First-principles data

Q: What does DD-PBE0 on HSE06 geometries give for a Ca–N defect pair (Ca_Hf–N_O) in monoclinic hafnium oxide (charge 0, spin 1/2, on the O site with 3 Hf at a mean 2.08 Å, about C1 symmetry, nucleus: O with 1 N at 1.37 Å, 2 Hf at 2.15 to 2.16 Å and 1 Ca at 2.37 Å, 1.37 Å from the atom with the most spin)?
A: The Fermi contact hyperfine coupling a_iso of ¹⁷O is -16.8 MHz, the axial component of the ¹⁷O hyperfine tensor, (A∥ − A_iso)/2 is -32.0 MHz, the quadrupolar coupling constant χ of oxygen-17 is -9.97 MHz and the net spin within the atom's Voronoi cell is 0.179 electrons.

Q: What does DD-PBE0 on HSE06 geometries give for a F–Si defect pair (F_O–Si_Hf) in HZO (#7) (polar orthorhombic phase, Hf and Zr in alternate (001) planes, charge 0, spin 1/2, on the O site with 2 Hf and 1 Zr at a mean 2.11 Å, about C1 symmetry, nucleus: O with 1 Si at 1.70 Å and 2 Zr at 2.11 to 2.26 Å, 1.7 Å from the atom with the most spin) (remark: this charge is never the stable one)?
A: The Fermi contact hyperfine coupling a_iso of ¹⁷O is -41.3 MHz, the axial component of the ¹⁷O hyperfine tensor, (A∥ − A_iso)/2 is -6.09 MHz, the quadrupolar coupling constant χ of oxygen-17 is -3.11 MHz and the net spin within the atom's Voronoi cell is 0.040 electrons.